Formula & Case & Method & Remark & Result \\
\hline
loss of one Br atom from adsorbed BHBr$_2$ to the Mo(111) surface, leaving BHBr* and Br* & - & harmonic transition-state theory on optB88-vdW//rev-vdW-DF2 & the same calculation in rev-vdW-DF2 missed its lab check on barriers; a reactant or product has no intact minimum; further bonds break past the saddle & log10(k$_1$/s⁻¹), forward step, T = 200 °C 12.2; log10(k$_1$/s⁻¹), forward step, T = 300 °C 12.3; log10(k$_1$/s⁻¹), forward step, T = 400 °C 12.4; log10 of the probability of reaction per surface impingement from the gas at 300 °C 0.0 \\
the reaction SiFCH3* → SiCH3* + F* on Si-terminated TaSi2(10-12) & - & harmonic transition-state theory on optB88-vdW//rev-vdW-DF2 & the same calculation in rev-vdW-DF2 missed its lab check on barriers; the surface itself rearranges & log10(k$_1$/s⁻¹), forward step, T = 200 °C 10.0; log10(k$_1$/s⁻¹), forward step, T = 300 °C 10.4; log10(k$_1$/s⁻¹), forward step, T = 400 °C 10.8; log10(k$_{rev}$/s⁻¹) at 300 °C, per site at unit coverages 8.0 \\
COH* → CO* + H* on the Si-terminated C54-TiSi$_2$(111) surface & - & harmonic transition-state theory on r2SCAN+rVV10//rev-vdW-DF2 & the same calculation in rev-vdW-DF2 missed its lab check on barriers & log10(k$_1$/s⁻¹), forward step, T = 200 °C 7.5; log10(k$_1$/s⁻¹), forward step, T = 300 °C 8.4; log10(k$_1$/s⁻¹), forward step, T = 400 °C 9.1; log10(k$_{rev}$/s⁻¹) at 300 °C, per site at unit coverages -2.7 \\
the reaction SiClI2* → SiI2* + Cl* on Si-terminated CoSi2(111) & - & harmonic transition-state theory on optB88-vdW//rev-vdW-DF2 & the same calculation in rev-vdW-DF2 missed its lab check on barriers & log10(k$_1$/s⁻¹), forward step, T = 200 °C 9.5; log10(k$_1$/s⁻¹), forward step, T = 300 °C 10.0; log10(k$_1$/s⁻¹), forward step, T = 400 °C 10.4; log10(k$_{rev}$/s⁻¹) at 300 °C, per site at unit coverages 10.3 \\
elementary step MoNBr$_3$* → MoNBr$_2$* + Br* on β-Mo$_2$N(001) (Mo/N termination) & - & harmonic transition-state theory on optB88-vdW//rev-vdW-DF2 & the same calculation in rev-vdW-DF2 missed its lab check on barriers; the barrier may be far too high, as the path may not begin at the reactant's lowest pose & log10(k$_1$/s⁻¹), forward step, T = 200 °C 9.4; log10(k$_1$/s⁻¹), forward step, T = 300 °C 9.9; log10(k$_1$/s⁻¹), forward step, T = 400 °C 10.3; log10(k$_{rev}$/s⁻¹) at 300 °C, per site at unit coverages 8.9 \\
the reaction AlCl3* → AlCl2* + Cl* on Rh(111) & - & harmonic transition-state theory on r2SCAN+rVV10//rev-vdW-DF2 & the same calculation in rev-vdW-DF2 missed its lab check on barriers; the slab's lower magnetic state isn't used & log10(k$_1$/s⁻¹), forward step, T = 200 °C 11.6; log10(k$_1$/s⁻¹), forward step, T = 300 °C 11.8; log10(k$_1$/s⁻¹), forward step, T = 400 °C 11.9; log10(k$_{rev}$/s⁻¹) at 300 °C, per site at unit coverages 9.5; log10 of the probability of reaction per surface impingement from the gas at 300 °C 0.0 \\
reaction Cu(dmap)2* + H* → Cu(dmap)* + Hdmap* on Al-terminated θ-CuAl2(001) & Hdmap: 1-dimethylamino-2-propanol, dmap: 1-dimethylamino-2-propoxide & harmonic transition-state theory on optB88-vdW//rev-vdW-DF2 & the same calculation in rev-vdW-DF2 missed its lab check on barriers; an earlier saddle may be higher & log10 of the site-normalized forward rate constant in s⁻¹ at unit coverages, 200 °C -2.2; log10 of the site-normalized forward rate constant in s⁻¹ at unit coverages, 300 °C 0.4; log10 of the site-normalized forward rate constant in s⁻¹ at unit coverages, 400 °C 2.3; log10(k$_{rev}$/s⁻¹) at 300 °C, per site at unit coverages 4.6 \\
surface reaction Ru(cyclo[CH$_2$CHCHCHCHCH])(C$_6$H$_6$)_ads → Ru(C$_6$H$_6$)_ads + cyclo[CH$_2$CHCHCHCHCH]_ads on Ru(10-11) & - & harmonic transition-state theory on optB88-vdW//rev-vdW-DF2 & the same calculation in rev-vdW-DF2 missed its lab check on barriers & log10(k$_1$/s⁻¹), forward step, T = 200 °C 10.2; log10(k$_1$/s⁻¹), forward step, T = 300 °C 10.7; log10(k$_1$/s⁻¹), forward step, T = 400 °C 11.1; log10(k$_{rev}$/s⁻¹) at 300 °C, per site at unit coverages 9.1 \\
IrH(PF$_3$)$_3$* → Ir(PF$_3$)$_3$* + H* on Al/Ir-terminated IrAl(110) & - & harmonic transition-state theory on r2SCAN+rVV10//rev-vdW-DF2 & the same calculation in rev-vdW-DF2 missed its lab check on barriers & log10(k$_1$/s⁻¹), forward step, T = 200 °C 12.7; log10(k$_1$/s⁻¹), forward step, T = 300 °C 12.8; log10(k$_1$/s⁻¹), forward step, T = 400 °C 12.9; log10(k$_{rev}$/s⁻¹) at 300 °C, per site at unit coverages 10.8 \\
surface reaction SiI$_3$CH$_2$CHCH$_2$_ads → CH$_2$CHCH$_2$_ads + SiI$_3$_ads at the Co/Si-terminated (100) surface of CoSi & - & harmonic transition-state theory on r2SCAN+rVV10//rev-vdW-DF2 & the same calculation in rev-vdW-DF2 missed its lab check on barriers; a lower path, on which other bonds change too, may exist; the slab's lower magnetic state isn't used & log10(k$_1$/s⁻¹), forward step, T = 200 °C 0.3; log10(k$_1$/s⁻¹), forward step, T = 300 °C 2.7; log10(k$_1$/s⁻¹), forward step, T = 400 °C 4.3; log10(k$_{rev}$/s⁻¹) at 300 °C, per site at unit coverages -8.8; log10 of the probability of reaction per surface impingement from the gas at 300 °C 0.0 \\
decomposition of adsorbed BC to B and C adatoms on the Si-terminated (10-12) face of NbSi$_2$ & - & harmonic transition-state theory on optB88-vdW//rev-vdW-DF2 & the same calculation in rev-vdW-DF2 missed its lab check on barriers; the saddle has no imaginary mode on a rigid slab; the surface itself rearranges; the barrier may be too low, as DFT didn't follow the whole path & log10(k$_1$/s⁻¹), forward step, T = 200 °C -0.5; log10(k$_1$/s⁻¹), forward step, T = 300 °C 1.8; log10(k$_1$/s⁻¹), forward step, T = 400 °C 3.5; log10(k$_{rev}$/s⁻¹) at 300 °C, per site at unit coverages 5.1 \\
conversion of TiI$_2$* and H* to TiI* and HI* on the Si-terminated (210) facet of TiSi (unit cell with b < c < a) & - & harmonic transition-state theory on RPBE//rev-vdW-DF2 & no saddle, and the path may rise further & log10 of the site-normalized forward rate constant in s⁻¹ at unit coverages, 200 °C -8.3; log10 of the site-normalized forward rate constant in s⁻¹ at unit coverages, 300 °C -4.4; log10 of the site-normalized forward rate constant in s⁻¹ at unit coverages, 400 °C -1.7; log10(k$_{rev}$/s⁻¹) at 300 °C, per site at unit coverages 11.5 \\
elementary step SiF$_3$* → SiF$_2$* + F* on the Ru/Si-terminated (110) surface of RuSi in the CsCl structure type & - & harmonic transition-state theory on RPBE//rev-vdW-DF2 & - & log10(k$_1$/s⁻¹), forward step, T = 200 °C 3.2; log10(k$_1$/s⁻¹), forward step, T = 300 °C 4.9; log10(k$_1$/s⁻¹), forward step, T = 400 °C 6.0; log10(k$_{rev}$/s⁻¹) at 300 °C, per site at unit coverages 10.2 \\
elementary step SiH$_2$I$_2$* → SiHI$_2$* + H* on the Si-terminated (011) surface of MnP-type RhSi (axes b < a < c) & - & harmonic transition-state theory on RPBE//rev-vdW-DF2 & it probably has a faster way to split; the saddle is mainly another motion than the bond's breaking; the reactant is unbound in this method, so this means little & log10(k$_1$/s⁻¹), forward step, T = 200 °C 13.0; log10(k$_1$/s⁻¹), forward step, T = 300 °C 12.9; log10(k$_1$/s⁻¹), forward step, T = 400 °C 12.9 \\
the reaction CH3N(C)CH2CNC* → CH3N(C)CH2C* + CN* on Ni(111) & - & harmonic transition-state theory on rev-vdW-DF2 & this method missed its lab check on barriers & log10(k$_1$/s⁻¹), forward step, T = 200 °C 8.8; log10(k$_1$/s⁻¹), forward step, T = 300 °C 9.6; log10(k$_1$/s⁻¹), forward step, T = 400 °C 10.2; log10(k$_{rev}$/s⁻¹) at 300 °C, per site at unit coverages 5.6 \\
the reaction CH3CHCH* → CH3CCH* + H* on Si-terminated IrSi(011) (axes b < a < c) & - & harmonic transition-state theory on rev-vdW-DF2 & this method missed its lab check on barriers & log10(k$_1$/s⁻¹), forward step, T = 200 °C 4.4; log10(k$_1$/s⁻¹), forward step, T = 300 °C 6.0; log10(k$_1$/s⁻¹), forward step, T = 400 °C 7.1; log10(k$_{rev}$/s⁻¹) at 300 °C, per site at unit coverages 5.6 \\
reaction Ir(cyclo[C(CHCH3)CHCHCHCH])* → Ir* + cyclo[C(CHCH3)CHCHCHCH]* on Ir(111) precovered with 5.8 O per nm² & A = 1.03 nm² & harmonic transition-state theory on optB88-vdW//rev-vdW-DF2 & the same calculation in rev-vdW-DF2 missed its lab check on clean surfaces' barriers; the path may rise further; only an estimate, as no saddle converged & log10(k$_1$/s⁻¹), forward step, T = 200 °C -8.0; log10(k$_1$/s⁻¹), forward step, T = 300 °C -4.8; log10(k$_1$/s⁻¹), forward step, T = 400 °C -2.6; log10(k$_{rev}$/s⁻¹) at 300 °C, per site at unit coverages -4.5 \\
the reaction HCl* → Cl* + H* on Ni-terminated δ-Ni2Si(100) (axes b < a < c) & - & harmonic transition-state theory on rev-vdW-DF2 & this method missed its lab check on barriers; the saddle is mainly another motion than the bond's breaking & log10(k$_1$/s⁻¹), forward step, T = 200 °C 12.6; log10(k$_1$/s⁻¹), forward step, T = 300 °C 12.6; log10(k$_1$/s⁻¹), forward step, T = 400 °C 12.6; log10(k$_{rev}$/s⁻¹) at 300 °C, per site at unit coverages 4.2; log10 of the probability of reaction per surface impingement from the gas at 300 °C 0.0 \\
the reaction HCN* → CN* + H* on Al/Ni-terminated NiAl(110) & - & harmonic transition-state theory on RPBE//rev-vdW-DF2 & - & log10(k$_1$/s⁻¹), forward step, T = 200 °C 3.0; log10(k$_1$/s⁻¹), forward step, T = 300 °C 4.8; log10(k$_1$/s⁻¹), forward step, T = 400 °C 6.1; log10(k$_{rev}$/s⁻¹) at 300 °C, per site at unit coverages 3.5; log10 of the probability of reaction per surface impingement from the gas at 300 °C -8.7 \\
reaction Mo(Cp)* + H* → Mo* + CpH* on Mo/Si-terminated tetragonal MoSi2(110) & - & harmonic transition-state theory on rev-vdW-DF2 & this method missed its lab check on barriers; the saddle has no imaginary mode on a rigid slab; the saddle is only one stage's, and another may be higher; DFT didn't follow the whole path & log10 of the site-normalized forward rate constant in s⁻¹ at unit coverages, 200 °C -12.1; log10 of the site-normalized forward rate constant in s⁻¹ at unit coverages, 300 °C -8.0; log10 of the site-normalized forward rate constant in s⁻¹ at unit coverages, 400 °C -5.0; log10(k$_{rev}$/s⁻¹) at 300 °C, per site at unit coverages 6.7 \\
reaction cyclo[CCHCHCHCHCH]* → CHCHCHCHCCH* on N/Ti-terminated TiN(100) & - & harmonic transition-state theory on RPBE//rev-vdW-DF2 & - & log10(k$_1$/s⁻¹), forward step, T = 200 °C -23.0; log10(k$_1$/s⁻¹), forward step, T = 300 °C -16.7; log10(k$_1$/s⁻¹), forward step, T = 400 °C -12.3; common logarithm of the rate constant of the back reaction in s⁻¹ at 300 °C 6.1 \\
reaction of Al(CH$_3$CH(CH$_2$)CH$_3$)2* with TiCl$_4$* to form Al(CH$_3$CH(CH$_2$)CH$_3$)2Cl* and TiCl$_3$* on Al-terminated Al$_3$Ti(110) & - & harmonic transition-state theory on rev-vdW-DF2 & this method missed its lab check on barriers; further bonds break past the saddle & log10 of the site-normalized forward rate constant in s⁻¹ at unit coverages, 200 °C 5.7; log10 of the site-normalized forward rate constant in s⁻¹ at unit coverages, 300 °C 6.9; log10 of the site-normalized forward rate constant in s⁻¹ at unit coverages, 400 °C 7.7; log10(k$_{rev}$/s⁻¹) at 300 °C, per site at unit coverages 9.5 \\
the reaction SiH3N(CH3)2* → N(CH3)2* + SiH3* on Ni/Si-terminated NiSi(111) precovered with 2.6 Si per nm² & 1.16 nm² cell & harmonic transition-state theory on RPBE//rev-vdW-DF2 & may be too fast, as any rise to the separated fragments isn't counted; the reactant is unbound in this method, so this means little & log10(k$_1$/s⁻¹), forward step, T = 200 °C 8.6; log10(k$_1$/s⁻¹), forward step, T = 300 °C 9.2; log10(k$_1$/s⁻¹), forward step, T = 400 °C 9.7 \\
reaction Ta(N(CH3)2)3(NH2)* + H* → Ta(N(CH3)2)2(NH2)* + HN(CH3)2* on N-terminated ε-TaN(10-11) & - & harmonic transition-state theory on optB88-vdW//rev-vdW-DF2 & the same calculation in rev-vdW-DF2 missed its lab check on barriers & log10 of the site-normalized forward rate constant in s⁻¹ at unit coverages, 200 °C -9.3; log10 of the site-normalized forward rate constant in s⁻¹ at unit coverages, 300 °C -5.3; log10 of the site-normalized forward rate constant in s⁻¹ at unit coverages, 400 °C -2.5; log10(k$_{rev}$/s⁻¹) at 300 °C, per site at unit coverages -4.0 \\